Simulation summary

Crystal & Space group & System & Functional & Remark & Surface energy γ [J m-2] \\
\hline
HPbOI & Pnma & (010) surface, 4.2 Å film & DFT-HSE06 & - & 0.13 \\
ordered Ta$_{0.5}$Nb$_{0.5}$C & No. 160 & (11-20) surface plane, film 9.3 angstroms in thickness & DFT-HSE06 & doubtful: it includes the strain energy of another functional's geometry & 3.63 \\
BaInP & Pnma & (100) surface, 15.2 Å film & optB88-vdW & doubtful: it includes the strain energy of another functional's geometry & 0.88 \\
Zn3S2Se & Cmc21 & (110) surface, 7.6 Å film & DFT-HSE06 & - & 0.38 \\
Hf6In2S & Fm-3m & (111) surface, 15.8 Å film & HISS & doubtful: it includes the strain energy of another functional's geometry & 2.15 \\
In$_2$AlSb$_3$ & No. 59 & (100) surface plane, film 12.5 angstroms in thickness & DFT-PBEsol & - & 0.48 \\
Sc$_6$S$_5$ & No. 12 & (110) surface plane, film 15.5 angstroms in thickness & r2SCAN+D3(BJ) & - & 1.48 \\
Ti$_2$Pd$_2$GaSb & No. 122 & (110) surface plane, film 8.5 angstroms in thickness & SevenNet-0 (machine-learned potential) & - & 1.01 \\
Mo$_2$Ru$_3$Ni & No. 156 & (11-20) surface plane, film 8.1 angstroms in thickness & DFT-PBEsol & - & 3.02 \\
Zr$_4$Al & No. 87 & (110) surface plane, film 5.0 angstroms in thickness & DFT-PBEsol & - & 2.02 \\
h-ScRuSi & - & (10-10) surface plane, film 17.8 angstroms in thickness & DFT-HSE06 & doubtful: it includes the strain energy of another functional's geometry & 2.42 \\
Ba$_2$AuO$_2$I & No. 166 & (11-20) surface plane, film 8.7 angstroms in thickness & MACE-MPA-0 (machine-learned potential) & - & 0.43 \\
Zn$_3$Al & No. 123 & (110) surface plane, film 11.8 angstroms in thickness & MACE-MPA-0 (machine-learned potential) & - & 0.73 \\
Y$_6$Al$_2$C & No. 225 & (111) surface plane, film 11.1 angstroms in thickness & PET-OMat-S (machine-learned potential) & - & 0.85 \\
YZnGa$_3$ & No. 107 & (100) surface plane, film 12.5 angstroms in thickness & DFT (LDA) & doubtful: it includes the strain energy of another functional's geometry & 1.01 \\
Cu$_6$Zn$_5$Ge & No. 10 & (001) surface plane, film 12.7 angstroms in thickness & DFT-PBEsol & - & 1.25 \\
6R-CaSi2 & R-3m & (11-20) surface, 3.9 Å film & DFT-r2SCAN & - & 0.91 \\
Au$_5$Cu$_2$ & No. 15 & (001) surface plane, film 3.6 angstroms in thickness & DFT-HSE06 & doubtful: it includes the strain energy of another functional's geometry & 1.08 \\
Cu2Sn3 & P63/mmc & (0001) surface, 18.8 Å film & DFT-r2SCAN & - & 0.61 \\
TaNb$_2$W$_3$ & No. 123 & (110) surface plane, film 9.1 angstroms in thickness & optB88-vdW & doubtful: it includes the strain energy of another functional's geometry & 2.89 \\
Ca$_2$AgCu$_2$ & No. 15 & (100) surface plane, film 14.2 angstroms in thickness & DFT-PBEsol & - & 0.85 \\
ordered Ga$_{0.2}$Al$_{0.8}$As & No. 119 & (100) surface plane, film 4.0 angstroms in thickness & DFT-r2SCAN & - & 0.67 \\
TiPt$_2$Cu & No. 123 & (110) surface plane, film 6.8 angstroms in thickness & DFT-HSE06 & doubtful: it includes the strain energy of another functional's geometry & 1.57 \\
ordered ZrSb$_{0.5}$As$_{0.25}$P$_{0.25}$ & No. 164 & (11-20) surface plane, film 7.7 angstroms in thickness & DFT-HSE06 & doubtful: it includes the strain energy of another functional's geometry & 1.56 \\